DFT results

| Crystal | Case | Theory | Remark | Transition level above the valence band top at -1% strain under uniaxial stress along [110] in the most favourable orientation (0/-1) [eV] |
|---|---|---|---|---|
| Si-I | Pt$_{\mathrm{Si}}$-As$_{\mathrm{Si}}$ complex, ground-state configuration in each charge state | HSE06 | the spin is unsure; it may have changed its form | 0.917 |